DFT results

Sr₉PN₅ (Cm) / LDA (remark: doubtful: it includes the strain energy of another functional's geometry) / mixing energy relative to Sr₃N₂ and Sr₃P₂ in the C2/m structure: 28.18 meV atom⁻¹